Crystal  Space group  Case  Theory  Result
beta-silver orthovanadate  -  -  HSE06  calculated Eg^dir 2.450 eV
CsNa2TaSe3O  Cm  at 3 GPa  HSE06  calculated Eg^dir 3.614 eV; hole effective mass (harmonic mean over directions) 1.029 mₑ
Ag3SO3F3  R3  -  TASK  calculated Eg^dir 0.878 eV
Rb2NaNF6  Fm-3m  -  evGW0@r²SCAN  calculated Eg^dir 6.177 eV